crystal & space group & functional & shear modulus μ [GPa] & Young's modulus [GPa] \\
\hline
Li$_{2}$AgSb & F$\bar{4}$3m & r2SCAN+rVV10 & 25 & 65 \\
Ba$_{2}$Si$_{3}$O$_{8}$ & P2$_{1}$/c & r2SCAN meta-GGA & 34 & 87 \\
Li$_{5}$Ag$_{5}$Sc$_{6}$In$_{4}$O$_{20}$ & C2/m & r2SCAN meta-GGA & 38 & 102 \\
LuMnP & Pnma & r2SCAN meta-GGA & 84 & 201 \\
tetragonal LaVO$_{4}$ & - & r2SCAN+U & 35 & 95 \\
SrSnTe2 & Pmn21 & r2SCAN meta-GGA & 19 & 48 \\
Ag$_{7}$CuMnGa$_{7}$O$_{8}$S$_{8}$ & P1 & r2SCAN meta-GGA & 14 & 38 \\
Pb$_{3}$TiO$_{5}$ & Pmc2$_{1}$ & r2SCAN meta-GGA & 28 & 65 \\
MgRh2Ge2 & P-3m1 & r2SCAN meta-GGA & 25 & 71 \\
W6MoSe6S8 & R3 & r2SCAN+rVV10 & 38 & 92 \\
Cu$_{2}$Ni$_{8}$Te$_{9}$ & P4 & r2SCAN meta-GGA & 14 & 33 \\
palmierite-type Ba$_{3}$Nb$_{2}$O$_{8}$ & - & r2SCAN+rVV10 & 29 & 79 \\
Li$_{3}$Ru$_{2}$IrAl$_{6}$ & P$\bar{3}$m1 & r2SCAN meta-GGA & 66 & 172 \\
BiMg2ScO6 & R3 & GGA-PBEsol & 70 & 180 \\
TlAlAs$_{2}$ & I$\bar{4}$2d & r2SCAN meta-GGA & 32 & 82 \\
HgCd$_{4}$ZnTe$_{2}$Se$_{4}$ & C2 & r2SCAN+rVV10 & 15 & 42 \\
Sr2ZnIrO6 & I4/m & r2SCAN+rVV10 & 43 & 118 \\
PaCo$_{4}$Te & R3m & r2SCAN meta-GGA & 39 & 107 \\
Y$_{3}$Si$_{4}$ & Cmcm & r2SCAN+rVV10 & 60 & 144 \\
Hf$_{8}$HgZn$_{2}$C$_{6}$Bi & P2$_{1}$/m & r2SCAN meta-GGA & 93 & 230 \\
Sr$_{7}$Ru$_{2}$O$_{12}$ & Pbam & GGA-PBEsol & 48 & 125 \\
Gd$_{16}$Si$_{8}$O$_{37}$ & P1 & r2SCAN meta-GGA & 56 & 144 \\
GaTi$_{2}$VO$_{8}$ & Pmma & r2SCAN+rVV10 & 93 & 238 \\
Gd$_{7}$Cu$_{16}$HfO$_{32}$ & P1 & r2SCAN+U & 69 & 182 \\